{"formula": "tetragonal ZnIn2SnSb4", "sg": "I-42m", "case": "Na at an interstitial site", "xc": "the study of a defect (r2SCAN, against HSE06's band edges)", "defect's formation energy in mid-gap, under the growth that favours it [eV]": 0.39, "interstitial's formation energy in mid-gap, from its element [eV]": -0.48}
{"formula": "YGG garnet", "case": "Se at an interstitial site", "xc": "the study of a defect (r2SCAN, against HSE06's band edges)", "defect's formation energy in mid-gap, under the growth that favours it [eV]": 6.14, "interstitial's formation energy in mid-gap, from its element [eV]": 6.14}
{"formula": "Zn2SnSiP4", "sg": "I-4", "case": "Au on Zn's site", "xc": "the study of a defect (r2SCAN, against HSE06's band edges)", "defect's formation energy in mid-gap, under the growth that favours it [eV]": 0.56, "defect's formation energy in mid-gap on its cheapest site, under the growth that favours it [eV]": 0.56}
{"formula": "monoclinic Ca11Al14O32", "sg": "C2", "case": "substitutional Pd impurity at the Al site", "xc": "the study of a defect (r2SCAN, against HSE06's band edges)", "defect's formation energy in mid-gap, under the growth that favours it [eV]": 2.81}
{"formula": "monoclinic Sr6Si2O", "sg": "P2_1/c", "case": "Zn at an interstitial site", "xc": "the study of a defect (r2SCAN, against HSE06's band edges)", "defect's formation energy in mid-gap, under the growth that favours it [eV]": 1.09, "interstitial's formation energy in mid-gap, from its element [eV]": 0.69}
{"formula": "Ag2CdGeS4", "sg": "Pna21", "case": "Ni on Ge's site", "xc": "the study of a defect (r2SCAN, against HSE06's band edges)", "defect's formation energy in mid-gap, under the growth that favours it [eV]": 1.44}
{"formula": "HgGaSbTe", "sg": "R3m", "case": "interstitial Cu", "xc": "the study of a defect (r2SCAN+rVV10, against HSE06's band edges)", "defect's formation energy in mid-gap, under the growth that favours it [eV]": 0.73, "interstitial's formation energy in mid-gap, from its element [eV]": 0.70}
{"formula": "hexagonal InAlO3", "sg": "P6_3/mmc", "case": "P at an interstitial site", "xc": "the study of a defect (r2SCAN, against HSE06's band edges)", "defect's formation energy in mid-gap, under the growth that favours it [eV]": 4.03, "interstitial's formation energy in mid-gap, from its element [eV]": 2.64}
{"formula": "Sc3IrO6", "sg": "R-3", "case": "interstitial N", "xc": "the study of a defect (r2SCAN, against HSE06's band edges)", "defect's formation energy in mid-gap, under the growth that favours it [eV]": 3.92, "interstitial's formation energy in mid-gap, from its element [eV]": 2.89}
{"formula": "monoclinic Ga4SnO8", "sg": "C2/m", "case": "Ga self-interstitial", "xc": "the study of a defect (r2SCAN, against HSE06's band edges)", "defect's formation energy in mid-gap, under the growth that favours it [eV]": 0.04, "interstitial's formation energy in mid-gap, from its element [eV]": -0.97}
{"formula": "orthorhombic CdBe2Se3", "sg": "Fdd2", "case": "Na at an interstitial site", "xc": "the study of a defect (r2SCAN, against HSE06's band edges, with one trapped carrier's self-interaction removed)", "defect's formation energy in mid-gap, under the growth that favours it [eV]": 1.75, "interstitial's formation energy in mid-gap, from its element [eV]": 0.52}
{"formula": "Sb2AsS2", "sg": "C2/m", "case": "interstitial Cs", "xc": "the study of a defect (r2SCAN+rVV10, against HSE06's band edges)", "defect's formation energy in mid-gap, under the growth that favours it [eV]": 4.40, "interstitial's formation energy in mid-gap, from its element [eV]": 1.83}
{"formula": "monoclinic Cu2ZnSiTeSe3", "sg": "Cm", "case": "substitutional Pd impurity at the Cu site", "xc": "the study of a defect (r2SCAN, against HSE06's band edges)", "defect's formation energy in mid-gap, under the growth that favours it [eV]": 1.60}
{"formula": "AgCu3In4Te8", "sg": "P1", "case": "interstitial Co", "xc": "the study of a defect (r2SCAN+rVV10, against HSE06's band edges)", "defect's formation energy in mid-gap, under the growth that favours it [eV]": 1.76, "interstitial's formation energy in mid-gap, from its element [eV]": 1.76}
{"formula": "triclinic Bi14MoO24", "sg": "P1", "case": "N at an interstitial site", "xc": "the study of a defect (r2SCAN, against HSE06's band edges)", "defect's formation energy in mid-gap, under the growth that favours it [eV]": 4.02, "interstitial's formation energy in mid-gap, from its element [eV]": 2.99}
{"formula": "monoclinic Zn2Sn2SbP3", "sg": "C2", "case": "Br at an interstitial site", "xc": "the study of a defect (r2SCAN+rVV10, against HSE06's band edges)", "defect's formation energy in mid-gap, under the growth that favours it [eV]": 3.31, "interstitial's formation energy in mid-gap, from its element [eV]": 1.95}
{"formula": "tetragonal Cd2OSe", "sg": "I-42d", "case": "Na at an interstitial site", "xc": "the study of a defect (r2SCAN, against HSE06's band edges)", "defect's formation energy in mid-gap, under the growth that favours it [eV]": -0.13, "interstitial's formation energy in mid-gap, from its element [eV]": -1.35}
{"formula": "Hg4BeSe5", "sg": "I-4", "case": "interstitial Na", "xc": "the study of a defect (r2SCAN+rVV10, against HSE06's band edges)", "defect's formation energy in mid-gap, under the growth that favours it [eV]": -0.06, "interstitial's formation energy in mid-gap, from its element [eV]": -1.84}
{"formula": "rhombohedral ordered Mg0.5Hg0.5Te", "sg": "R3m", "case": "Ag at an interstitial site", "xc": "the study of a defect (r2SCAN+rVV10, against HSE06's band edges)", "defect's formation energy in mid-gap, under the growth that favours it [eV]": 0.37, "interstitial's formation energy in mid-gap, from its element [eV]": 0.37}
{"formula": "monoclinic La2O2(O2)", "sg": "C2/m", "case": "substitutional As impurity at the La site", "xc": "the study of a defect (r2SCAN, against HSE06's band edges)", "defect's formation energy in mid-gap, under the growth that favours it [eV]": 4.70, "defect's formation energy in mid-gap on its cheapest site, under the growth that favours it [eV]": 4.70}
{"formula": "tetragonal ordered Mg0.5Cd0.5S", "sg": "P-4m2", "case": "substitutional N impurity at the S site", "xc": "the study of a defect (r2SCAN, against HSE06's band edges)", "defect's formation energy in mid-gap, under the growth that favours it [eV]": 2.75}
{"formula": "Bi2(SeO3)2(SeO4)", "sg": "C2/c", "case": "Ge on Bi's site", "xc": "the study of a defect (r2SCAN, against HSE06's band edges)", "defect's formation energy in mid-gap, under the growth that favours it [eV]": 2.59}
{"formula": "tetragonal Y3Si6N11", "sg": "P4bm", "case": "Zn at an interstitial site", "xc": "the study of a defect (r2SCAN, against HSE06's band edges)", "defect's formation energy in mid-gap, under the growth that favours it [eV]": 1.81, "interstitial's formation energy in mid-gap, from its element [eV]": 1.81}
{"formula": "tetragonal MgHgSi2P4", "sg": "I-4", "case": "Au at an interstitial site", "xc": "the study of a defect (r2SCAN, against HSE06's band edges)", "defect's formation energy in mid-gap, under the growth that favours it [eV]": 1.70, "interstitial's formation energy in mid-gap, from its element [eV]": 1.35}